Computed values

Within DD-PBE0 on HSE06 geometries, As_Ga–B_Ga in GaAs (charge +1, spin 1/2, about Cs symmetry, nucleus: As with 1 B at 2.14 Å and 3 Ga at 2.49 Å, 3.43 Å from the atom with the most spin) is found to have a quadrupole coupling constant e²qQ/h of ⁷⁵As of 32.3 MHz and a Voronoi atomic spin population ρ of 0.021 electrons.